DFT-PBE run on ordered W0.5Mo0.5N (space group Imm2), (100) face, 4.3 Å film finished: density of states within about 0.2 eV of the Fermi level = 0.649 states/eV per atom
DFT-r2SCAN run on B1 tantalum monocarbide finished: density of states within about 0.4 eV of the Fermi level = 0.289 states/eV per atom